DFT results

When Ca₂NI (space group P6₃/mmc) is calculated with HSE06, the calculated band gap is 3.42 eV.

When AgIn₂AsSe₂ (space group Cm) is calculated with r2SCAN+rVV10, the calculated density is 5.66 g cm⁻³, the formation energy with respect to competing phases is 23 meV per atom and the energy of cohesion is 3.26 eV/atom.